Task: estimate the harmonic transition-state theory on rev-vdW-DF2 result for the reaction Ru(cymene)(chd)* → Ru(cyclo[C(C(CH3)2)CHCHC(CH3)CHCH])(chd)* + H* on Ru(10-11) (chd: 1,3-cyclohexadiene, cymene: p-cymene) (remark: this method missed its lab check on barriers; an adsorbate's ring lies on the surface, and has nearly left its metal).
Answer: log10 of the backward rate constant in s⁻¹ (300 °C, per site at unit coverages) -20.4

Q: What does harmonic transition-state theory on r²SCAN+rVV10//rev-vdW-DF2 give for fluorine-assisted abstraction NH3* + F* → NH2* + HF* on Mo(321) precovered with 10.8 F per nm² (periodic surface cell of 1.11 square nanometres) (remark: the same calculation in rev-vdW-DF2 missed its lab check on clean surfaces' barriers)?
A: The log10 of the backward rate constant in s⁻¹ (300 °C, per site at unit coverages) is 8.8.

Task: estimate the harmonic transition-state theory on optB88-vdW//rev-vdW-DF2 result for the reaction BH3* → BH2* + H* on Ir(111) precovered with 7.8 Cl per nm² (1.03 nm² cell) (remark: the same calculation in rev-vdW-DF2 missed its lab check on clean surfaces' barriers; the layer rearranges into a higher form than its reference, and a lower one may exist; an adsorbed state may be short-lived; the search may have missed a lower arrangement of the layer; the saddle is mainly another motion than the bond's breaking; further bonds break past the saddle).
Answer: log10 of the backward rate constant in s⁻¹ (300 °C, per site at unit coverages) 13.1

Q: What does harmonic transition-state theory on optB88-vdW//rev-vdW-DF2 give for the reaction SiH3N(C(CH3)(NCH(CH3)2))(CH(CH3)2)* → iPr-amd* + SiH3* on Ni/Si-terminated NiSi(010) (axes b < a < c) (iPr-amd: N,N'-diisopropylacetamidinate) (remark: the same calculation in rev-vdW-DF2 missed its lab check on barriers; a pose with a barely broken bond is lower; the surface itself rearranges; the barrier may be too low, as DFT didn't follow the whole path)?
A: The log10 of the backward rate constant in s⁻¹ (300 °C, per site at unit coverages) is -1.2.